First-principles data

[ωB97X-D3(BJ)] intermediate of the gas-phase ligand exchange Ir(EtCp)(CO)2 + AlH3 → IrH(CO)2 + AlH2(EtCp), spin singlet, original and newly formed bonds coexisting: Ir–C separation for the bond that undergoes scission in the reaction = 2.25 Å, Mayer bond order for the iridium–carbon bond that undergoes cleavage in the reaction = 0.71, Al–H separation for the bond that undergoes scission in the reaction = 1.85 Å, Mayer bond order for the aluminum–hydrogen bond that undergoes cleavage in the reaction = 0.32, Ir–H separation for the bond created by the reaction = 1.66 Å, iridium-hydrogen bond order from Mayer analysis for the bond that the reaction forms = 0.59